{"formula": "triclinic KNi₂O₄", "sg": "P-1", "xc": "r2SCAN+U", "distance to the next valence band of its spin [eV]": 0.94}
{"formula": "hexagonal Tb₃FeAlS₇", "sg": "P6₃", "xc": "DFT-r2SCAN", "distance to the next valence band of its spin [eV]": 0.80}
{"formula": "SrCuF5", "sg": "C2/c", "xc": "DFT-r2SCAN", "distance to the next valence band of its spin [eV]": 0.24}
{"formula": "Cs2GaTiS4", "sg": "Fddd", "xc": "r2SCAN+rVV10", "distance to the next valence band of its spin [eV]": 0.00}